Crystal; Space group; Case; Theory; Remark; Result
ZrTi3Mo4Si8; C2; -0.75% uniaxial strain along [100]; GGA-PBE; -; density of states within about 0.4 eV of the Fermi level 0.602 states/eV per atom
CuCoW₄; R-3m; -; PET-OMat-S (machine-learned potential); -; volume 16.1 Å³/atom
Co2NiCu; I4/mmm; -; GGA-PBEsol; -; volume 10.6 Å³/atom
Si3Ge3N8; R3; +1.5% uniaxial strain along [0001]; GGA-PBEsol; -; "lattice constant a 9.380 Å; lattice constant c 5.864 Å; density 4.618 g/cm³; mean distance to the nearest neighbour 1.774 Å; shortest distance from Si to its first shell of neighbours 1.744 Å; longest distance from Si to its first shell of neighbours 1.792 Å"
Pt3PdZn4; Pmm2; +1.5% biaxial strain in the (001) plane; SevenNet-l3i5 (machine-learned potential); -; "energy relative to the unstrained cell 1.840 meV/atom; mean in-plane stress, positive in tension 1.279 GPa"
GeSiO₄; C2; -; rigid-ion Morse (force field); doubtful; volume 19.1 Å³/atom
FeBi₂ScO₆; R3; uniaxially strained by +1.5% along [0001]; GGA-PBEsol; not the ground state; volume 13.1 Å³/atom
CoN; F-43m; uniaxially strained by -2.4% along [111]; PET-OMAD-S (machine-learned potential); without LO-TO splitting; top optical phonon 641 cm-1
NiCo₃Si₈; I4/mmm; +2.25% (001) biaxial strain; SevenNet-l3i5 (machine-learned potential); -; "energy relative to the unstrained cell 5.201 meV/atom; mean in-plane stress, positive in tension 2.996 GPa"
Al₂GaScN₄; Cm; uniaxially strained by -4.5% along [010]; HSE; -; calculated smallest direct gap 4.571 eV
VNa₂OF₅; P3₁; -; PBE+U; -; volume 13.4 Å³/atom
Sn₂S₂SeTe; P3m1; under +3.38% shear between [11-20] and [1-100]; DFT-LDA; -; density of states within about 0.2 eV of the Fermi level 0.248 states/eV per atom